With r2SCAN on HSE06 geometries, we obtain for the Mg–Ga complex (Mg_{Si}–Ga_{Si}) in 4H-silicon carbide (4H polytype, charge 0, spin 3/2, on the hexagonal site of Si and the quasi-cubic site of Si, about Cs symmetry, nucleus: C with 2 Si at 1.82 Å, 1 Ga at 1.99 Å and 1 Mg at 2.08 Å, with the most spin) (remark: in a test radical the isotropic part was over 25% off the all-electron value) an isotropic ¹³C hyperfine coupling constant of 27.1 MHz and an axial component b of the carbon-13 hyperfine tensor (A∥ = a + 2b) of 15.9 MHz.

With hybrid DFT (HSE06), we obtain for Mn on C's site in cubic diamond (C) (charge +1, spin 1, about C3v symmetry, nucleus: C with 3 C at 1.51 Å and 1 Mn at 1.77 Å, 1.77 Å from the atom with the most spin, mean of 4 alike) an isotropic ¹³C hyperfine coupling constant of -23.0 MHz, an axial component b of the carbon-13 hyperfine tensor (A∥ = a + 2b) of -2.78 MHz, a spin density integrated over the atom's Voronoi cell of -0.080 electrons, a s-projected spin magnetization within the atom's PAW sphere of -0.009 electrons and an integrated p spin density inside the atomic PAW sphere of -0.075 electrons.